First-principles data

C<sub>28</sub>H<sub>32</sub>HgO<sub>9</sub> (space group C2) by rVV10 (remark: without LO-TO splitting) => highest phonon wavenumber at q = 0 (without LO–TO splitting) 3437 cm^-1
Ca1 F6 Tc1 (space group P312) by PET-MAD-S 1.6 (machine-learned potential) (remark: without LO-TO splitting) => highest phonon wavenumber at q = 0 (without LO–TO splitting) 607 cm^-1